Simulation summary

[HSE06-D3(BJ)//r2SCAN+rVV10] fivefold site on the (100) surface of ScF3, reaction ScI2* + F* + HI(g) → ScI3* + HF(g) at a top Sc atom (originally bonded to 5 F), surface unit cell of 1.62 nm² (remark: not checked against measurements; a state may be metastable): ΔE_rxn for the ligand-uptake step = 1.10 eV
[LAK on r2SCAN geometries] reduced-density amorphous InGaZnO4 (ρ = 5.53 g cm⁻³), O atom (bonded to 2 Ga and 1 Zn at 1.83 to 1.97 Å), no defects, quench #2 (remark: such values missed their lab check; a learned potential made the glass): NQCC C_Q for ¹⁷O = 5.24 MHz
[LAK ΔSCF on r2SCAN geometries] m-ZrO2(010) with TiN(001) top and bottom electrodes, O atom (bonded to 2 Zr at 1.99 to 2.01 Å and 1 Ti at 2.05 Å; 2.0 Å into the monoclinic ZrO2(010) from the electrode's outer plane) in a stack (remark: atoms' shifts narrowly missed their lab check; one small model of the interface; the stack has a lower, rebuilt form; the stack's own moments are left out; the oxide's binding energies are probably too high): BE(O 1s) from the Fermi level after calibration against a single measured line = 530.99 eV
[transition-state theory on optB88-vdW//r2SCAN+rVV10] pristine W(110), HfCl4 adsorbed on a full inhibitor layer of benzaldehyde (bound by benzaldehyde → C7H5O* + ½ H2; 2.0 per nm²), less one molecule per cell,, 1.48 nm² surface unit cell, gas-phase pressure of 10 Pa (remark: not checked against measurements; with estimated vibrations): log10 θ_eq of the intact molecule at 250 °C, neglecting reactions = 0.0
[rev-vdW-DF2] the reaction Al(CH3)Br* → AlBr* + CH3* on Mo(321) (remark: this method missed its lab check; further bonds break past the saddle): activation energy (E_a) relative to the adsorbed reactant state = 0.06 eV
[HSE06] interstitially incorporated H close to where the Al2O3 film meets the 4H-SiC(0001) substrate, 4.9 Å into the amorphous Al2O3 from interface 1, the Si face, (0001), of 4H-SiC against Al2O3, bonded to 1 O at charge +1, bonded to 2 Al at charge -1 (remark: one site in one model; its depth differs with its charge; this method missed its lab check; includes rebonding): mass-weighted atomic displacement on charge capture or emission, ΔQ (+1/-1) = 10.2 amu^½ Å
[PBEsol on rescaled r2SCAN geometries] Ru (space group P63/mmc), cleavage through a sheet of Cu on Ru sites in the (0001) plane, 3.95 Cu per nm² or 1 per 4 primitive cells of the plane, neutral cell, cut between atomic planes 2.13 Å apart (remark: not checked against measurements): relaxed work of separation W_sep (both surfaces combined) = 5.46 J/m²
[r2SCAN] Ti2CN (space group I41/amd, no. 141), Co_{C} center, chemically ordered alloy (remark: not checked against measurements): Co impurity formation energy, referenced to bulk Co and diamond = 4.58 eV
[B2GP-PLYP-D3(BJ)//ωB97X-D3(BJ)] H⁻ production by DEA to gas-phase AlH(NH3) with Al(NH3) as the neutral fragment (remark: not checked against measurements; a structure keeps a stray imaginary mode): 0 K thermochemical threshold energy = 2.48 eV
[r2SCAN] gallium(III) nitride, Rh_{i} center, most stable configuration of each charge state (remark: not checked against measurements): relaxation volume in charge state +1 with the Fermi level at the valence band maximum = 17.3 Å^3, relaxation volume for q = +1, E_F at the CBM = 23.0 Å^3, strain derivative of the defect formation energy, dE_f/dε, for biaxial tension in the (001) plane, q = +1, E_F at the VBM = -407 meV/%, formation energy change per unit tensile strain under [100] uniaxial stress, q = +1, E_F at the valence band maximum = -137 meV/%
[PBE0-D3(BJ)] gas-phase reaction Ni(CO)3(PEt3) → Ni(CO)3 + PEt3 (remark: this method missed its lab check): BDE at 298 K = 151.7 kJ mol⁻¹, ΔS of reaction at T = 298 K and p = 1 bar = 182 J/(mol K)
[r2SCAN+rVV10] Wulff shape of non-polar orthorhombic (Pbcn) HfO2, with water at a chemical potential of -1.0 eV from a free molecule's energy at 0 K, built from the faces (001), (010), (011), (100), (101), (110), (111) (remark: not checked against measurements): area share of the (101) faces = 5 %